Simulation summary

AlN(0001) surface with three F atoms per four surface Al atoms, surface Al atom (bonded to 3 N, and to C of the adsorbate; 1.6 Å below the adsorbate-free surface's top heavy atom) beside reacted GaMe3 (split into C2H6Ga (on Al and F) and CH3 (on Al)), 1.00 nm⁻² coverage by r2SCAN+rVV10 (remark: the slab has an unscreened polarization field; other products may be lower) -> shortest Al-N bond distance 1.93 Å, longest Al–N bond 1.94 Å, substrate–adsorbate bond distance d(Al–C) 1.96 Å